DFT results

Formula  Space group  System  Functional  Remark  Result
BiO3Sr  R-3, rhombohedral  -  HSE06 hybrid DFT  -  theoretical bandgap energy 1.50 eV
La2Y2PSbBi2  P2/m  -2.4% biaxial strain in the (100) plane  r2SCAN meta-GGA  -  density of states N(E) averaged over approximately EF ± 0.2 eV 0.124 states/eV per atom; E(ε) − E(0) 11.86 meV/atom; average in-plane stress (σxx + σyy)/2 (tensile > 0) -2.536 GPa
Ag2ZnSiSTe3  Cm  -  r2SCAN meta-GGA  -  minimum optical phonon frequency ω_min at the Γ point (imaginary modes negative) 36.34 cm-1
ordered In0.8Al0.2P  Imm2, orthorhombic  -  MS-PBEl  -  volume per atom 25.0 Å³/atom
Al4Ba2Si3Sn  P-4m2, tetragonal  -  r2SCAN meta-GGA  -  volume per atom 23.3 Å³/atom
Co3NiSi8  Pm-3m, cubic  +4.5% biaxial strain parallel to (110)  r2SCAN+rVV10  -  density of states N(E) averaged over approximately EF ± 0.4 eV 0.288 states/eV per atom; E(ε) − E(0) 44.94 meV/atom; average in-plane stress (σxx + σyy)/2 (tensile > 0) 11.44 GPa
STeW  R3m, rhombohedral  external pressure of 1 GPa  PET-MAD-S 1.6+D3(BJ) (machine-learned potential)  -  average lattice thermal conductivity at 300 K 21.80 W/m-K; basal-plane (⊥ c) lattice thermal conductivity at T = 300 K 31.42 W/m-K; lattice thermal conductivity parallel to c (300 K) 2.567 W/m-K; mean κ_lat of the monoisotopic crystal at T = 300 K 22.93 W/m-K
Al3As5B2  Imm2, orthorhombic  -  DFT (PBEsol)  doubtful  total (electronic + ionic) dielectric constant 12.4
MgO3Sn  Pnma, orthorhombic  -  r2SCAN meta-GGA  -  volume per atom 11.0 Å³/atom
N4TaW3  Pm, monoclinic  -  r2SCAN+SOC  -  volume per atom 12.0 Å³/atom
Pt3Cd  Pm-3m  on the lattice of Pt3In  r2SCAN meta-GGA  -  Drude ħω_p (rms average over x, y and z) 6.343 eV; bulk resistivity × MFP, directional mean 6.687 10⁻¹⁶ Ω m²
HgPb3STe3  R3m, rhombohedral  -  HSE06 hybrid DFT  -  heat of formation -0.36 eV per atom